DFT results

r2SCAN+SOC run on Sc₂SnTe₄ [Cmmm, orthorhombic] finished: formation energy = -0.97 eV/atom
HSE06 run on Mg₄Cu₄AsP₃ [I4mm, tetragonal] finished: formation energy = -0.50 eV/atom
r2SCAN run on Ge₂BO₃Br [P321, trigonal] finished: formation energy = -1.57 eV/atom
LDA run on HfZrC₂ [Pmmn, orthorhombic] (remark: doubtful: it includes the strain energy of another functional's geometry) finished: formation energy = -1.02 eV/atom